According to HSE06 hybrid DFT, Pm on Zn's site in Zn2TeS (Cm) (site 2a at 0.74 0 0.2) (remark: 4f levels left out) has a trap level E_t − E_v (+1/0) of 2.08 eV and a trap depth E_c − E_t (+1/0) of 0.02 eV.
According to HSE06 hybrid DFT, a Li_Sr center in tetragonal Sr3BN3 (P4/mmm) (2h site at (0.5, 0.5, 0.29)) (remark: further charges may be stable) has a trap level E_t − E_v (0/-1) of 0.03 eV and a trap depth E_c − E_t (0/-1) of 1.30 eV.
According to HSE06 hybrid DFT, Cu vacancy in La3CuSiSe7 (P63) (remark: further charges may be stable) has a trap level E_t − E_v (+1/0) of 0.08 eV, a trap depth E_c − E_t (+1/0) of 2.19 eV, a trap level E_t − E_v (0/-1) of 0.22 eV and a trap depth E_c − E_t (0/-1) of 2.06 eV.
According to HSE06 hybrid DFT, a Vac_O center in trirutile magnesium tantalate (crystallographic position 8j, x/a = 0.3, y/b = 0.3, z/c = 0.32) (remark: further charges may be stable) has a trap level E_t − E_v (+2/+1) of 3.82 eV, a trap depth E_c − E_t (+2/+1) of 0.58 eV, a trap level E_t − E_v (+1/0) of 3.97 eV and a trap depth E_c − E_t (+1/0) of 0.44 eV.